Calculated properties

According to PBEsol, YLuZn2P2O2 in P2/m has a median energy of the optical transitions of 4.559 eV.

According to HSE06, CdZn2S3 in P3m1 has a theoretical smallest direct gap of 2.450 eV.

At the r2SCAN level, MnCo2Zn in R-3m (remark: not the ground state; doubtful) shows a formation energy of -0.02 eV per atom.

According to r2SCAN, TiMnIrRu in P42/mmc has a net magnetic moment of 1.01 μB per atom.

According to MACE-MPA-0 (machine-learned potential), AlSc2InN4 in P2/m (remark: without LO-TO splitting) has a highest zone-center phonon frequency of 612 cm⁻¹.

According to revTPSS, NbAu6Ag in C2/m has a density of states within about 0.2 eV of the Fermi level of 0.449 states/eV per atom.

At the PET-MAD-S 1.6+D3(BJ) (machine-learned potential) level, cinnabar-type CdTe (sheared by +2.4% between the [11-20] and [0001] axes) shows an energy relative to the unstrained cell of 0.889 meV/atom and a shear stress of 0.411 GPa.

At the r2SCAN+rVV10 level, CoCuIn in I4mm (under 8 GPa) shows a volume of 13.0 Å³ per atom.

According to r2SCAN, Sc2MnCo3 in P-3m1 has a volume of 14.0 Å³ per atom.

At the HSE06 level, NiCu3Al in I4mm shows a theoretical band gap of 0.00 eV.

According to HSE06, Ru2FeAl in Fm-3m (under biaxial strain of +0.8% in the (110) plane) (remark: not the ground state) has a density of states within about 0.2 eV of the Fermi level of 0.557 states/eV per atom, a spin polarisation near the Fermi level of 68.31 % and a largest spin moment on one atom of 3.411 μB.

According to r2SCAN+rVV10, rhombohedral BS has a formation energy of -0.54 eV per atom.

According to PBEsol, FeV2S4 in C2/m has a bulk modulus of 125 GPa.

At the LDA level, an ultrathin sheet of CuCl2 (ΔL/L0 = +2.4% along the in-plane direction orthogonal to a shortest lattice vector, other dimensions clamped) shows a theoretical band gap of 0.00 eV.

According to PET-OMAD-S (machine-learned potential), Nb10PdPt in C2/m has a shear modulus (Hill average) of 49.76 GPa, a Young's modulus (Hill average) of 136.1 GPa, a Poisson's ratio (Hill average) of 0.367, a longitudinal speed of sound in a polycrystal of 4.870 km/s, a transverse speed of sound in a polycrystal of 2.230 km/s and an elastic Debye temperature of 290.9 K.

At the MS0 level, SbAsTe3 in C2/m (remark: doubtful: it includes the strain energy of another functional's geometry) shows a formation energy of -0.03 eV per atom.